Simulation summary

Compound & Symmetry & Case & Theory & Remark & Result & experiment \\
\hline
Pb3SiO8 & Immm & - & B3LYP+SOC & - & theoretical band gap 1.0 eV & - \\
NiGe2 & No. 58 & - & PET-OMat-S (machine-learned potential) & - & formation energy -0.1 eV/atom & - \\
TaV2MoO6 & No. 146 & under 5 GPa pressure & PBEsol+SOC & doubtful & largest spin moment on one atom 1.946 μB; largest orbital moment on one atom, in size 0.039 μB & - \\
CdInAsS & No. 160 & - & PBEsol & doubtful: the gap is so narrow that the bands may be crossed or inverted & theoretical band gap 0.0 eV & - \\
TaPt & No. 51 & under uniaxial strain of +2% in the [001] direction & r2SCAN & - & lowest optical phonon at the zone centre (negative if imaginary) 54.43 cm⁻¹ & - \\
Hf2V2C3N & No. 47 & - & PET-OMat-S (machine-learned potential) & - & shear modulus (Hill average) 184.8 GPa; Young's modulus (Hill average) 443.3 GPa; Poisson's ratio (Hill average) 0.199; longitudinal speed of sound in a polycrystal 7.117 km/s; transverse speed of sound in a polycrystal 4.361 km/s; elastic Debye temperature 647.0 K & - \\
CsRb2TcO4 & No. 82 & - & PBEsol & - & shear modulus (Hill average) 9.58 GPa; Young's modulus (Hill average) 25.75 GPa; elastic constant C11 61.65 GPa; elastic constant C12 22.72 GPa; elastic constant C13 23.50 GPa & - \\
Au & Fm-3m & +2% uniaxial strain along [110] & r2SCAN & - & density of states within about 0.2 eV of the Fermi level 0.270 states/eV per atom; mean Fermi velocity 14.26 10⁵ m/s; Drude plasma energy (mean over directions) 9.134 eV; resistivity times mean free path, ρλ (mean over directions) 8.539 10⁻¹⁶ Ω m²; uniaxial stress, positive in tension 1.350 GPa & unstrained Au (Fm-3m): plasma energy = 9 eV \\